Σ5 (310)[001] symmetric tilt coincidence-site-lattice boundary in CsCl-type RuAl with Ti occupying the Ru site, substituting for Ru 0.6 Å from the boundary plane, one solute atom per 0.84 nm² by DFT-r2SCAN (remark: not checked against measurements) → impurity segregation energy with respect to a substitutional lattice site in bulk RuAl (negative if bound) -0.49 eV